Calculated properties

We ran PBEsol on monoclinic MgCu2SiSTe3 in Cm, no. 8 (remark: doubtful) and found that its relative permittivity ε_r (electronic contribution, averaged over directions) is 10.17 and its directionally averaged long-wavelength refractive index is 3.188.

When HfZrSiGeO8 in I-4m2 is calculated with PBEsol, the ΔE_f is -2.98 eV atom⁻¹.

We ran PBEsol on a silver substitutional on palladium (Ag(Pd)) in merenskyite (PdTe2) (site fraction 1/9) and found that its N(E) within ~0.4 eV of E_F is 0.488 states/eV per atom.

We ran HSE06 on tetragonal CdZnSn2As4 in I-4, no. 82 and found that its calculated largest gap near E_F is 0.573 eV and its calculated E_LUMO − E_HOMO is 0.573 eV.

When a neutral N vacancy (next to 2 Al, 1 Ga and 1 In) in In3GaAl4N8 in P-4 (32-atom cell) is calculated with r2SCAN, the average displacement of first-nearest-neighbor atoms away from the defect site is 0.001 angstrom and the maximum change in position of a host atom is 0.335 angstrom.

When the (100) surface of Zn6S5Te in C2 (5.8 Å film) is calculated with HISS, the calculated energy gap is 3.29 eV.

When a neutral aluminum antisite on the tantalum site (Al(Ta)) (site 2 of 2) in monoclinic LaAlTa2O8 in Cm, no. 8 (24-atom supercell, referenced to the pure elements) is calculated with r2SCAN (remark: doubtful), the defect formation energy is 5.14 eV.

When orthorhombic HfTa2SiGe in Pmc21, no. 26 is calculated with PET-MAD-S 1.6 (machine-learned potential), the volume per atom is 16.7 A^3/atom.